DFT results

## CdH12TeO9 [R3]
evGW0@r2SCAN results
calculated band gap: 6.91 eV

## Y3Ta2N5O2 [I4/mmm], at 15 GPa
LC-ωPBE results
calculated band gap: 6.63 eV

## Hf2ZrSnO8 [I-42m]
PBEsol results
calculated band gap: 3.65 eV

## C2H6Cl5SeTa [Cmc21], under 1 GPa pressure
revM11 results
calculated band gap: 8.54 eV

## Hf2ZrCo [Cmc21], -0.8% uniaxial strain along [100]
HSE06 results
calculated band gap: 0.00 eV

## CuS2C2O6F6 [P-1], uniaxial strain ε = -1% along [010]
r2SCAN+D3(BJ) results
calculated band gap: 0.89 eV

## Ca2RuCuO6 [R3], cell parameters taken from Ca2RuAgO6
PBEsol+DMFT results
calculated band gap: 0.00 eV

## Hf4SeS3Te4 [Cm]
TM results
calculated band gap: 0.00 eV

## La5KS8 [I-4]
HSE06 results
calculated band gap: 2.84 eV

## InGa4P4Sb [Cm]
HSE06 results
calculated band gap: 1.44 eV

## rock-salt SnSe, (111) biaxial strain, ε = +1.5%
WC results
calculated band gap: 0.00 eV
observed: unstrained SnSe (orthorhombic distorted rocksalt): band gap = 0.9 eV

## Co2In2SnSb [R3m]
r²SCAN results
calculated band gap: 0.00 eV

## Sc5Ag4In [P4/mmm]
LDA results
calculated band gap: 0.00 eV

## Na3NiO2 [P42/mnm], no spin
mBEEF results
calculated band gap: 0.00 eV

## ScRh4Al3 [Pmmm]
WC results
calculated band gap: 0.00 eV

## Zr2VW3 [P4/mmm]
r²SCAN results
calculated band gap: 0.00 eV

## Sn2Ge3Se2Te3 [Imm2]
PBEsol results
calculated band gap: 0.00 eV

## Co3Pd2Ni3 [P3m1]
HSE03 results
calculated band gap: 0.00 eV

## SeO4 [C2/c]
LDA results
remark: not the ground state; doubtful: it relaxed to a cell whose proportions differ from the given one's by over 8%
calculated band gap: 0.13 eV

## TiRh2Al5 [P2/m]
r²SCAN results
calculated band gap: 0.00 eV

## Al5N3P2 [I4/mmm], cell parameters taken from Al5N3As2
HSE06 results
calculated band gap: 0.00 eV

## SrPbMgH6 [P3m1], [0001]–[1-100] shear strain: +2.4%
PBEsol results
calculated band gap: 0.96 eV

## TaWSi2C4 [P3m1]
r2SCAN-L results
calculated band gap: 0.00 eV

## C6H6N4O2 [P-1], -1% biaxial strain in the (100) plane
rVV10 results
calculated band gap: 2.32 eV

## WNbSi4C6 [P3m1]
HSE06 results
calculated band gap: 0.00 eV

## In4AlPAs4 [Cm], ε_biax = +2% in the (001) plane, all other strains zero
HSE06 results
calculated band gap: 0.74 eV

## Ni3Pt [P63/mmc], on the lattice of Ni3Fe
optPBE-vdW results
calculated band gap: 0.00 eV

## Ba2MnP2O8 [C2/m], +1.6% biaxial strain in the (001) plane, other dimensions held
HISS results
calculated band gap: 4.60 eV

## Cs2La2TeSe3 [P3m1], +2% biaxial strain in the (11-20) plane
PBE0 results
calculated band gap: 2.95 eV

## Sc2OsCu [P4/mmm]
HSE06 results
calculated band gap: 0.00 eV

## Ba2AlNbO6 [Fm-3m]
DD-r2SCANH results
calculated band gap: 5.21 eV

## SmScSi [I4/mmm], (100) biaxial strain, ε = +1.2%
PBEsol results
calculated band gap: 0.00 eV